| compound | space group | system | theory | remark | ΔE$_{f}$ relative to the most stable Ta site (Cu-rich limit set by E$_{f}$ = 0 for a native defect) [eV] | ΔE$_{f}$ relative to the most stable Ta site (Al-rich limit set by E$_{f}$ = 0 for a native defect) [eV] | formation energy above that of the most favorable Ta site, for chemical potentials at the middle of their allowed range [eV] |
|---|---|---|---|---|---|---|---|
| copper dialuminide | I4/mcm | Ta atom occupying a Cu lattice site (Ta$_\text{Cu}$) | GGA-PBEsol | not checked against measurements | 1.94 | 0.61 | 1.28 |